Simulation summary

r2SCAN predicts that Ti6CS2 (C2/m) has a real dielectric function ε1(633 nm) of 0.20 and an imaginary permittivity ε″ at 633 nm of 21.
r2SCAN predicts that Al5PtMg (P4/mmm) has a real dielectric function ε1(633 nm) of -19 and an imaginary permittivity ε″ at 633 nm of 32.